Q: What does PBEsol give for K₂LiYb₃S₆ in C2/m?
A: The formation energy is -1.60 eV/atom.

Q: What does PBEsol give for HfZr₃O₈ in P1?
A: The formation energy is -3.58 eV/atom.

Q: What does PET-OMat-S (machine-learned potential) give for Cu₂CrSiSe₄ in I4̄2m?
A: The formation energy is -0.26 eV/atom.

Q: What does PBEsol give for IrRu₄Ag₃ in P3m1?
A: The formation energy is 0.10 eV/atom.

Q: What does optB88-vdW give for CaLa₃Se₄ in Cmmm?
A: The formation energy is -2.05 eV/atom.

Task: estimate the PBEsol result for Y₄Au₃Sb in I4/mmm.
Answer: formation energy -0.87 eV/atom

Task: estimate the TPSS result for CaZn in Pm-3m (remark: doubtful: it includes the strain energy of another functional's geometry).
Answer: formation energy -0.19 eV/atom

Task: estimate the r²SCAN result for CaRhFeAsP in Imm2.
Answer: formation energy -0.75 eV/atom